cubic ordered Al0.75In0.25As (#215), under 3 GPa
functional: r2SCAN meta-GGA
remark: without LO-TO splitting
ω_max(Γ): 384 cm^-1

orthorhombic SrSc2O4 (strontium scandate) (#40), biaxially strained by -0.5% in the (010) plane
functional: DFT (PBEsol)
remark: without LO-TO splitting
ω_max(Γ): 731 cm^-1

tetragonal RuO4 (ruthenium tetroxide) (#121), under 6 GPa
functional: vdW-DF3-opt2
remark: without LO-TO splitting
ω_max(Γ): 944 cm^-1

InCuHfSe3 (Cmcm)
functional: PET-OMat-S (machine-learned potential)
remark: without LO-TO splitting
ω_max(Γ): 205 cm^-1

thortveitite-type scandium pyrogermanate, biaxially strained by -1.5% in the (100) plane
functional: DFT (PBEsol)
remark: without LO-TO splitting
ω_max(Γ): 999 cm^-1

InRhPdZn (F-43m)
functional: PET-OMAD-S (machine-learned potential)
remark: without LO-TO splitting
ω_max(Γ): 193 cm^-1

4H-silver
functional: GFN1-xTB (tight binding)
remark: without LO-TO splitting
ω_max(Γ): 165 cm^-1

tetragonal CsMg4SbBi2 (#123)
functional: DFT-LDA
remark: without LO-TO splitting
ω_max(Γ): 267 cm^-1